With PBE0-D3(BJ)/SMD//B3LYP-D4 with no outer waters, we obtain for the aqueous conversion of [WCl2(OH)4]²⁻ (octahedral, triplet) to [WOCl2(OH)2]²⁻ (trigonal bipyramidal, singlet) (liquid water as the balancing species) (remark: not checked against measurements) a standard Gibbs energy change (ΔG°, 25 °C) of 45.1 kJ/mol. With PBE0-D3(BJ)/SMD//B3LYP-D4 with no outer waters, we obtain for the aqueous conversion of [Zn(C2H8N2)3]²⁺ (octahedral, singlet, ligand bound by 6 amine N) to [Zn(C2H8N2)3(H2O)]²⁺ (octahedral, singlet, ligand bound by 5 amine N) (balanced by liquid water; ligand, in any protonation state: ethylenediamine) (remark: not checked against measurements) a standard Gibbs energy change (ΔG°, 25 °C) of 28.2 kJ/mol. With r2SCAN-D4/SMD//B3LYP-D4 with no outer waters, we obtain for the aqueous conversion of [WO2(C7H4O3)(OH)(H2O)]⁻ (distorted octahedral, singlet, ligand bound by 1 carboxyl O and 1 phenolic O) to [WO2(C7H5O3)(OH)2]⁻ (trigonal bipyramidal, singlet, ligand bound by 1 carboxyl O, protonated at phenolic O) (balanced by liquid water; ligand, in any protonation state: salicylate) (remark: not checked against measurements) a standard Gibbs energy change (ΔG°, 25 °C) of 4.6 kJ/mol. With r2SCAN-D4/SMD//B3LYP-D4 with no outer waters, we obtain for the aqueous conversion of [Ti(C4H3O5)(OH)3]²⁻ (distorted octahedral, singlet, ligand bound by 1 alcohol O and 2 carboxyl O) to [Ti(C4H3O5)(OH)3(H2O)]²⁻ (octahedral, singlet, ligand bound by 1 alcohol O and 1 carboxyl O) (balanced by liquid water; ligand, in any protonation state: L-malate) (remark: not checked against measurements) a standard Gibbs energy change (ΔG°, 25 °C) of 14.0 kJ/mol. With ωB97M-V/SMD//B3LYP-D4 with no outer waters, we obtain for the aqueous conversion of [Ce(C2O4)3(H2O)2]³⁻ (distorted dodecahedral, doublet, ligand bound by 6 carboxyl O) to [Ce(C2O4)3(H2O)3]³⁻ (capped square antiprismatic, doublet, ligand bound by 6 carboxyl O) (balanced by liquid water; ligand, in any protonation state: oxalate) (remark: not checked against measurements) a standard Gibbs energy change (ΔG°, 25 °C) of 14.5 kJ/mol. With LC-ωPBE-D3(BJ)/SMD//B3LYP-D4 with no outer waters, we obtain for the aqueous conversion of [Ce(HPO4)(H2PO4)(H2O)4] (distorted pentagonal bipyramidal, doublet, ligand bound by 3 phosphoryl O, protonated at phosphoryl O ×3) to [Ce(HPO4)(H2PO4)(H2O)6] (dodecahedral, doublet, ligand bound by 2 phosphoryl O, protonated at phosphoryl O ×3) (balanced by liquid water; ligand, in any protonation state: phosphate) (remark: not checked against measurements) a standard Gibbs energy change (ΔG°, 25 °C) of 26.4 kJ/mol. Calculations on the aqueous conversion of [Mg(C2H3O2)(OH)(H2O)4] (octahedral, singlet, ligand bound by 1 carboxyl O) to [Mg(C2H3O2)(OH)(H2O)2] (trigonal bipyramidal, singlet, ligand bound by 2 carboxyl O) (balanced by liquid water; ligand, in any protonation state: acetate) with ωB97M-V/SMD//B3LYP-D4 with no outer waters (remark: not checked against measurements) yield a standard Gibbs energy change (ΔG°, 25 °C) of 3.5 kJ/mol. With LC-ωPBE-D3(BJ)/SMD//B3LYP-D4 with no outer waters, we obtain for the aqueous conversion of [Ti(C3H2O4)(H2O)4]⁺ (octahedral, doublet, ligand bound by 2 carboxyl O) to [Ti(C3H3O4)(OH)(H2O)4]⁺ (octahedral, doublet, ligand bound by 1 carboxyl O, protonated at carboxyl O) (balanced by liquid water; ligand, in any protonation state: malonate) (remark: not checked against measurements) a standard Gibbs energy change (ΔG°, 25 °C) of 19.2 kJ/mol. Calculations on the aqueous conversion of [AsO(C6H4O2)]⁻ (trigonal pyramidal, singlet, ligand bound by 2 phenolic O) to [As(C6H4O2)(OH)2]⁻ (seesaw, singlet, ligand bound by 2 phenolic O) (balanced by liquid water; ligand, in any protonation state: catecholate) with LC-ωPBE-D3(BJ)/SMD//B3LYP-D4 with no outer waters (remark: not checked against measurements) yield a standard Gibbs energy change (ΔG°, 25 °C) of 20.3 kJ/mol. With ωB97M-V/SMD//B3LYP-D4 with no outer waters, we obtain for the aqueous conversion of [Ce(H2PO4)2(H2O)6]⁺ (square antiprismatic, doublet, ligand bound by 2 phosphoryl O, protonated at phosphoryl O ×4) to [Ce(H2PO4)2(H2O)5]⁺ (pentagonal bipyramidal, doublet, ligand bound by 2 phosphoryl O, protonated at phosphoryl O ×4) (balanced by liquid water; ligand, in any protonation state: phosphate) (remark: not checked against measurements) a standard Gibbs energy change (ΔG°, 25 °C) of 20.0 kJ/mol. With ωB97M-V/SMD//B3LYP-D4 with 12 explicit outer waters and a learned potential's vibrations, we obtain for the aqueous conversion of [Si(C3H2O4)2(OH)2]²⁻ (octahedral, singlet, ligand bound by 4 carboxyl O) to [Si(C3H2O4)(C3H3O4)(OH)3]²⁻ (trigonal bipyramidal, singlet, ligand bound by 2 carboxyl O, protonated at carboxyl O) (balanced by liquid water; ligand, in any protonation state: malonate) (remark: not checked against measurements; unsure by about 10 kJ/mol) a standard Gibbs energy change (ΔG°, 25 °C) of 35.0 kJ/mol.